DFT results

Task: estimate the transition-state theory on r²SCAN+rVV10 result for bis(ethylbenzene)molybdenum adsorbed on a full inhibitor layer of bis(dimethylamino)dimethylsilane (bound by SiMe2(NMe2)2 + H* → SiC4H12N* + C2H7N; 2.1 per nm²), less one molecule per cell, on amorphous SiO2 with 4.1 OH per nm² (1.45 nm² cell, gas at 10 Pa) (remark: not checked against measurements; one patch of a glass that a learned potential made; the reference layer relaxed to a lower form; the slab has a lower form; with estimated vibrations).
Answer: log10 of the equilibrium fractional coverage by the intact molecule, ignoring reactions (250 °C) -6.6